DFT results

Calculations on a polar Pca2_1 Hf$_{0.5}$Zr$_{0.5}$O$_{2}$(001) slab between the O faces of two RuO$_{2}$(100) electrodes shorted together (8 cation planes thick, ordered alloy, rutile RuO2 strained to fit the film, abrupt single-domain model, polarization counted from cubic fluorite, with 1/2 O added for each outermost cation at its top interface, polarized toward the top interface) with LDA on r2SCAN+rVV10 geometries (remark: not checked against measurements) yield an out-of-plane electric field in the film (negative when opposite to the polarization) of 2.5 MV/cm.
With TASK on r2SCAN+rVV10 geometries, we obtain for a Pca2_1 HfO$_{2}$(001) ferroelectric capacitor with Si-terminated WSi$_{2}$(001) electrodes under short-circuit boundary conditions (8 cation planes thick, tetragonal WSi2 strained to fit the film, abrupt single-domain model, polarization counted from cubic fluorite) (remark: not checked against measurements) an out-of-plane electric field in the film (negative when opposite to the polarization) of 6.2 MV/cm.
Calculations on a polar Pca2_1 Hf$_{0.5}$Zr$_{0.5}$O$_{2}$(001) slab between the Ti faces of two TiN(111) electrodes shorted together (8 cation planes thick, ordered alloy, rock-salt TiN strained to fit the film, abrupt single-domain model, polarization counted from cubic fluorite, with V in place of all the outermost cations and 1/2 O added for each outermost cation at its top interface, polarized toward the top interface) with LDA on r2SCAN+rVV10 geometries (remark: not checked against measurements; sensitive to spin) yield an out-of-plane electric field in the film (negative when opposite to the polarization) of 4.6 MV/cm.
Calculations on a shorted capacitor of polar (Pca21) Hf0.5Zr0.5O2 (001) between Hf(0001) electrodes (8 cation planes thick, ordered alloy, hcp Hf strained to fit the film, abrupt single-domain model, polarization counted from cubic fluorite) with TASK on r2SCAN+rVV10 geometries (remark: not checked against measurements; the electrode is strained by up to 5.1%) yield an out-of-plane electric field in the film (negative when opposite to the polarization) of 3.2 MV/cm.
With RPBE on r2SCAN+rVV10 geometries, we obtain for the Ru/o-ZrO$_{2}$/Ru stack in short circuit ((111)-oriented Pca2_1 film, (0001)-oriented metal) (10 cation planes thick, hcp Ru strained to fit the film, abrupt single-domain model, polarization counted from cubic fluorite) (remark: not checked against measurements) an out-of-plane electric field in the film (negative when opposite to the polarization) of 0.8 MV/cm.
With LDA on r2SCAN+rVV10 geometries, we obtain for a shorted capacitor of polar (Pca21) Hf0.5Zr0.5O2 (001) between Mo(110) electrodes (8 cation planes thick, ordered alloy, bcc Mo strained to fit the film, abrupt single-domain model, polarization counted from cubic fluorite, with Sr in place of all the outermost cations and 1 O removed for each outermost cation at its top interface, polarized toward the top interface) (remark: not checked against measurements; the film became distorted at an interface) an out-of-plane electric field in the film (negative when opposite to the polarization) of 3.5 MV/cm.
Calculations on a shorted MFM stack of RuAl(110)/o-Hf$_{0.5}$Zr$_{0.5}$O$_{2}$(001) (Pca21)/RuAl(110) (8 cation planes thick, ordered alloy, CsCl-type RuAl strained to fit the film, abrupt single-domain model, polarization counted from cubic fluorite, with 1/2 F added for each outermost cation at its top interface, polarized away from the top interface) with LDA on r2SCAN+rVV10 geometries (remark: not checked against measurements) yield an out-of-plane electric field in the film (negative when opposite to the polarization) of 0.9 MV/cm.
With RPBE on r2SCAN+rVV10 geometries, we obtain for a shorted capacitor of wurtzite Al0.75Y0.25N (0001) between W(110) electrodes (8 cation planes thick, ordered alloy with zigzag chains of the rarer cation, bcc W strained to fit the film, single domain) (remark: not checked against measurements; the electrode is strained by up to 5.4%; an interface reacted) an out-of-plane electric field in the film (negative when opposite to the polarization) of 4.5 MV/cm.
Calculations on a shorted capacitor of polar (Pca21) Hf0.5Zr0.5O2 (001) on Ti-ended TiN(111) and under Pd(111) (8 cation planes thick, ordered alloy, rock-salt TiN and fcc Pd strained to fit the film, abrupt single-domain model, polarization counted from cubic fluorite, polarized toward the top interface) with PBEsol on r2SCAN+rVV10 geometries (remark: not checked against measurements; the top electrode is strained by up to 5.4%) yield an out-of-plane electric field in the film (negative when opposite to the polarization) of 11.9 MV/cm.
Calculations on tetragonal P4mm PbTiO$_{3}$ (001) grown on a SrO-terminated SrRuO$_{3}$(001) bottom electrode and capped with an Au(001) top electrode, in short circuit (17 cation planes thick, ending in TiO2, cubic perovskite SrRuO3 and fcc Au strained to fit the film, abrupt single-domain model, polarized away from the top interface, reached by spontaneous reversal from the opposite polarity) with RPBE on r2SCAN+rVV10 geometries (remark: not checked against measurements; the top electrode is strained by up to 5.7%; sensitive to the k-mesh; carriers spilled into the film in r2SCAN+rVV10, so barriers and fields reflect a pinned band edge, not the interface) yield an out-of-plane electric field in the film (negative when opposite to the polarization) of -3.4 MV/cm.
Calculations on a shorted thin-film capacitor of wurtzite-structured Al$_{0.67}$Sc$_{0.33}$N(0001) with Ti-terminated TiN(111) as top and bottom electrodes (8 cation planes thick, ordered alloy with zigzag chains of the rarer cation, rock-salt TiN strained to fit the film, single domain, with Mg in place of all the outermost cations at its top interface, polarized away from the top interface) with LDA on r2SCAN+rVV10 geometries (remark: not checked against measurements; the electrode is strained by up to 5.6%) yield an out-of-plane electric field in the film (negative when opposite to the polarization) of 0.4 MV/cm.
Calculations on the short-circuited Cr/o-ZrO$_{2}$/Cr heterostructure (polar Pca2_1 phase, all layers (111)-oriented) (6 cation planes thick, bcc Cr strained to fit the film, abrupt single-domain model, polarization counted from cubic fluorite) with PBEsol on r2SCAN+rVV10 geometries (remark: not checked against measurements; the electrode is strained by up to 6.5%; an electrode reconstructed; sensitive to spin) yield an out-of-plane electric field in the film (negative when opposite to the polarization) of 2.2 MV/cm.